{"compound": "amorphous SiO2 with 4.1 OH/nm²", "system": "MoO2Cl2 adsorbed on a full inhibitor layer of tris(dimethylamino)(methyl)silane (bound by SiMe(NMe2)3 + H* → SiC5H15N2* + C2H7N; 1.4 per nm²), 1.45 nm² surface unit cell, gas-phase pressure of 10 Pa", "method": "transition-state theory on r²SCAN+rVV10", "remark": "not checked against measurements; one patch of a glass that a learned potential made; the slab has a lower form; with estimated vibrations", "log10 of the equilibrium fractional coverage by the intact molecule, ignoring reactions (400 °C)": -9.6}